First-principles data

DFT-HSE06 run on SnZrSrBaO6 [F-43m, #216] finished: theoretical E_gap = 6.11 eV